Task: estimate the r²SCAN with HSE06 band edges result for a hydrogen self-interstitial in strontium hydroxide [#62].
Answer: transition level ε(+1/-1) measured from the VBM 3.99 eV and transition level ε(+1/-1) measured down from the CBM 1.93 eV

Q: What does r²SCAN with HSE06 band edges give for a selenium-on-sulfur antisite defect in ordered CuAlSe0.5S1.5 [#5] (4c site at fractional coordinates (0.25, 0.27, 0.74), growth optimized for forming this defect)?
A: The formation energy at the VBM for charge state 0 is 0.02 eV, the formation energy at the VBM for charge state -1 is 3.53 eV and the formation energy at the VBM for charge state -2 is 6.70 eV.

Q: What does r²SCAN+rVV10 with HSE06 band edges give for a sulfur monovacancy in ordered Sb2Se2.25S0.75 [#2] (site multiplicity 2, Wyckoff letter i, coordinates 0.18, 0.94, 0.12) (remark: further charges may be stable)?
A: The ZPL (h⁺ capture at q = 0) is 0.79 eV, the Franck–Condon shift for hole capture at charge 0 is 0.61 eV, the mean phonon energy E_ph for capture of a hole by the 0 charge state is 8 meV, the S (Huang–Rhys, lower bound) for h⁺ capture at q = 0 is 78.4 and the classical hole capture barrier (q = 0) is 0.01 eV.

Task: estimate the r2SCAN meta-GGA result for the (010) facet of ordered Hg0.2Cd0.8O [#12] (terminated by HgCd4O5 over HgCd4O5).
Answer: electron work function 4.91 eV